Computed values

r²SCAN predicts that Ir5Ga3 (space group Cmmm) has a formation energy per atom of -0.24 eV/atom.

r²SCAN predicts that ordered Hf0.5Zr0.5Ir3 (space group P4/mmm) has an average Hf Bader charge of 1.90 e, an average Zr Bader charge of 1.85 e and an average Ir Bader charge of -0.63 e.